{"compound": "rhombohedral Bi10Se3", "space_group": "R-3m", "method": "r²SCAN+rVV10", "nearest neighbours (Bi–Se) [Å]": 2.92, "nearest neighbours (Bi–Bi) [Å]": 3.03}
{"compound": "MgTi2O2(PO4)2", "space_group": "P21/c", "system": "O vacancy, site 4e at 0.23 0.16 1.0", "method": "r²SCAN with HSE06 band edges", "remark": "further charges may be stable", "transition level above valence band (+2/+1) [eV]": 3.59, "transition level below conduction band (+2/+1) [eV]": 1.48}
{"compound": "Ag3InAl2Se6", "space_group": "I-4", "system": "Al vacancy, site 2d at 0 0.5 0.75", "method": "r²SCAN+rVV10 with HSE06 band edges", "remark": "further charges may be stable", "unpaired electrons (charge +3)": 0.00, "unpaired electrons (charge +1)": 0.00, "unpaired electrons (charge 0)": 1, "unpaired electrons (charge -1)": 2, "unpaired electrons (charge -2)": 1, "unpaired electrons (charge -3)": 0.00}
{"compound": "monoclinic ordered Hf0.5Zr0.5O2", "space_group": "Pc", "system": "(V_Hf–H_i) defect complex, ordered alloy", "method": "HSE06", "remark": "v_Hf can rearrange into a lower defect", "binding energy (positive if they attract) (v_Hf(-2) + H_i(+1) → v_Hf–H_i(-1)) [eV]": 1.73, "binding energy (positive if they attract) (v_Hf(-4) + H_i(+1) → v_Hf–H_i(-3)) [eV]": 2.26}
{"compound": "monoclinic Al4GeO8", "space_group": "C2/m", "system": "V_O, Wyckoff 4i, at 0.36 0 0.54 in direct coordinates", "method": "r²SCAN with HSE06 band edges", "remark": "further charges may be stable", "zero phonon line (hole capture at charge 0) [eV]": 3.71, "relaxation energy (hole capture at charge 0) [eV]": 1.90, "mean phonon energy (hole capture at charge 0) [meV]": 62, "classical barrier to nonradiative capture (hole capture at charge 0) [eV]": 0.43, "emission peak if radiative (hole capture at charge 0) [eV]": 1.81, "emission width at 300 K (hole capture at charge 0) [eV]": 0.88}
{"compound": "SrGeWO6", "space_group": "P312", "system": "(11-22) surface, ending in half a plane of O over O, half a plane of O and SrGeW, from the bulk band edges", "method": "r2SCAN", "electron affinity [eV]": 5.38}
{"compound": "orthorhombic SrAuIn", "space_group": "Pnma", "system": "(101)-oriented surface, top layer SrAu, then Sr", "method": "r2SCAN", "tensile surface stress averaged over directions [N/m]": 0.3}
{"compound": "Cu2.667Ag0.333PSe4", "space_group": "Pmn21", "system": "randomly mixed alloy", "method": "r2SCAN", "mean nearest neighbour distances (Cu–Se) [Å]": 2.41, "mean nearest neighbour distances (Ag–Se) [Å]": 2.60}
{"compound": "orthorhombic ordered Hg0.5Cd0.5Se", "space_group": "Pmn21", "system": "(010)-oriented surface, top layer half a layer of HgSe, then CdSe, from the bulk band edges", "method": "r²SCAN+rVV10", "ionization potential [eV]": 6.06}
{"compound": "HfAl4C4", "space_group": "P-3m1", "system": "dilute Bi solute", "method": "r2SCAN", "remark": "it replaces Al", "heat of solution at saturation [eV]": 3.80, "change of volume [Å³ per solute atom]": 11.2}
{"compound": "GaAlO3", "space_group": "C2/m", "system": "randomly mixed alloy", "method": "r2SCAN", "mixing energy [meV/atom]": 5.6, "interaction parameter [eV per shared site]": 0.056, "density [g/cm³]": 4.84, "volume above Vegard's law [%]": 0.0}
{"compound": "BaSr3Zr4O12", "space_group": "Pm", "system": "(010) surface, ending in BaSrO2 over O, from the bulk band edges", "method": "r2SCAN", "ionization potential [eV]": 4.07}